Calculated properties

We ran r2SCAN+D3(BJ) on SnSSe (P2/m) and found that its E$_{form}$ is -0.51 eV per atom.

We ran PBE on PbAl$_2$ZrO$_6$ (#123) and found that its E$_{form}$ is -2.44 eV per atom.